First-principles data

B2GP-PLYP-D3(BJ)//ωB97X-D3(BJ) gives the gas-phase dissociation Zn(NH2) → Zn + NH2 (remark: not checked against measurements) a bond strength (BDE, 0 K) of 1.03 eV.
B2GP-PLYP-D3(BJ)//ωB97X-D3(BJ) gives the splitting of a free CH2I molecule into neutral CH2 and I fragments (remark: not checked against measurements) a bond strength (BDE, 0 K) of 2.73 eV.
CCSD(T)//ωB97X-D3(BJ) gives the splitting of a free RuHCl3 molecule into neutral RuHCl2 and Cl fragments (remark: not checked against measurements; some of this molecule's thresholds have a large triples correction; a ground state's spin is unsure) a bond strength (BDE, 0 K) of 2.43 eV.
PBE0-D3(BJ)//ωB97X-D3(BJ) gives the gas-phase dissociation ZrFCl3 → ZrCl3 + F (remark: not checked against measurements) a bond strength (BDE, 0 K) of 6.37 eV.
B2GP-PLYP-D3(BJ)//ωB97X-D3(BJ) gives the reaction AsH2(NH2)(g) → AsH2(g) + NH2(g) (remark: not checked against measurements) a bond strength (BDE, 0 K) of 2.65 eV.
ωB97M-V//ωB97X-D3(BJ) predicts that the reaction GeF(NH2)(g) → GeF(g) + NH2(g) (remark: not checked against measurements) has a bond strength (BDE, 0 K) of 3.86 eV.
r²SCAN-D4//ωB97X-D3(BJ) gives the gas-phase dissociation AlMeBr2 → AlBr2 + CH3 (remark: not checked against measurements) a bond strength (BDE, 0 K) of 3.21 eV.
CCSD(T)//ωB97X-D3(BJ) gives the gas-phase dissociation Si(tBu)Cl2 → SiCl2 + tBu (remark: not checked against measurements) a bond strength (BDE, 0 K) of 1.73 eV.
ωB97M-V//ωB97X-D3(BJ) predicts that the splitting of a free IrO2I2 molecule into neutral IrO2I and I fragments (remark: not checked against measurements) has a bond strength (BDE, 0 K) of 0.42 eV.
PBE0-D3(BJ)//ωB97X-D3(BJ) predicts that the gas-phase dissociation SiH2(iPr) → SiH2 + iPr (remark: not checked against measurements) has a bond strength (BDE, 0 K) of 2.54 eV.
r²SCAN-D4//ωB97X-D3(BJ) gives the gas-phase dissociation MgEt(NH2) → Mg(NH2) + C2H5 (remark: not checked against measurements) a bond strength (BDE, 0 K) of 2.10 eV.
r²SCAN-D4//ωB97X-D3(BJ) gives the gas-phase dissociation GaCl2(dmp) → GaCl2 + dmp (dmp: 3-dimethylaminopropyl) (remark: not checked against measurements) a bond strength (BDE, 0 K) of 3.90 eV.
CCSD(T)//ωB97X-D3(BJ) predicts that the splitting of a free HNO3 molecule into neutral NO3 and H fragments (parent molecule: nitric acid) (remark: not checked against measurements) has a bond strength (BDE, 0 K) of 4.40 eV.
ωB97M-V//ωB97X-D3(BJ) predicts that the gas-phase dissociation AlMe2F → AlMe2 + F (remark: not checked against measurements) has a bond strength (BDE, 0 K) of 6.97 eV.
ωB97M-V//ωB97X-D3(BJ) predicts that the gas-phase dissociation Mo(NtBu)2Cl → Mo(NtBu)Cl + NtBu (remark: not checked against measurements) has a bond strength (BDE, 0 K) of 4.31 eV.
B2GP-PLYP-D3(BJ)//ωB97X-D3(BJ) predicts that the gas-phase dissociation Nb(NtBu)(OH)3 → Nb(NtBu)(OH)2 + OH (remark: not checked against measurements) has a bond strength (BDE, 0 K) of 5.09 eV.
B2GP-PLYP-D3(BJ)//ωB97X-D3(BJ) predicts that the reaction Y(SiH3)Cl2(g) → YCl2(g) + SiH3(g) (remark: not checked against measurements) has a bond strength (BDE, 0 K) of 2.38 eV.
CCSD(T)//ωB97X-D3(BJ) gives the splitting of a free VS2 molecule into neutral VS and S fragments (remark: not checked against measurements; some of this molecule's thresholds have a large triples correction; spin-contaminated) a bond strength (BDE, 0 K) of 4.34 eV.
PBE0-D3(BJ)//ωB97X-D3(BJ) predicts that the reaction BCl2(NH2)(g) → BCl2(g) + NH2(g) (remark: not checked against measurements) has a bond strength (BDE, 0 K) of 5.65 eV.
ωB97M-V//ωB97X-D3(BJ) gives the gas-phase dissociation TiF4(NH3) → TiF4 + NH3 (remark: not checked against measurements) a bond strength (BDE, 0 K) of 0.75 eV.
B2GP-PLYP-D3(BJ)//ωB97X-D3(BJ) predicts that the splitting of a free HfClBr2 molecule into neutral HfClBr and Br fragments (remark: not checked against measurements) has a bond strength (BDE, 0 K) of 4.56 eV.
B2GP-PLYP-D3(BJ)//ωB97X-D3(BJ) gives the gas-phase dissociation RuCpCl(CO)2 → RuCl(CO)2 + Cp (remark: not checked against measurements) a bond strength (BDE, 0 K) of 3.76 eV.
B2GP-PLYP-D3(BJ)//ωB97X-D3(BJ) predicts that the gas-phase dissociation Ru(allyl)I(CO)2 → RuI(CO)2 + allyl (remark: not checked against measurements) has a bond strength (BDE, 0 K) of 2.71 eV.
B2GP-PLYP-D3(BJ)//ωB97X-D3(BJ) gives the gas-phase dissociation BBr3(SMe2) → BBr3 + Me2S (remark: not checked against measurements) a bond strength (BDE, 0 K) of 0.86 eV.
B2GP-PLYP-D3(BJ)//ωB97X-D3(BJ) gives the reaction ZnCl(OSiH3)(g) → ZnCl(g) + SiH3O(g) (remark: not checked against measurements) a bond strength (BDE, 0 K) of 4.44 eV.
CCSD(T)//ωB97X-D3(BJ) gives the gas-phase dissociation WI → W + I (remark: not checked against measurements; includes a large, rough spin-orbit shift; a ground state's spin is unsure) a bond strength (BDE, 0 K) of 2.82 eV.
ωB97M-V//ωB97X-D3(BJ) gives the gas-phase dissociation CrMe → Cr + CH3 (remark: not checked against measurements) a bond strength (BDE, 0 K) of 1.98 eV.
B2GP-PLYP-D3(BJ)//ωB97X-D3(BJ) gives the gas-phase dissociation NiCl2(SMe2) → NiCl2 + Me2S (remark: not checked against measurements) a bond strength (BDE, 0 K) of 1.17 eV.
B2GP-PLYP-D3(BJ)//ωB97X-D3(BJ) predicts that vapor-phase Rh(O2CH) splitting into one rhodium atom and O2CH (remark: not checked against measurements; a ground state's spin is unsure; an atom's spin-orbit lowering may be too small) has a bond strength (BDE, 0 K) of 3.82 eV.
r²SCAN-D4//ωB97X-D3(BJ) gives the reaction SiF(NH2)(g) → SiF(g) + NH2(g) (remark: not checked against measurements) a bond strength (BDE, 0 K) of 4.47 eV.
PBE0-D3(BJ)//ωB97X-D3(BJ) gives the reaction YO(OH)(g) → YO(g) + OH(g) (remark: not checked against measurements) a bond strength (BDE, 0 K) of 4.46 eV.
r²SCAN-D4//ωB97X-D3(BJ) predicts that the gas-phase dissociation RuCl(NH2) → RuCl + NH2 (remark: not checked against measurements) has a bond strength (BDE, 0 K) of 3.19 eV.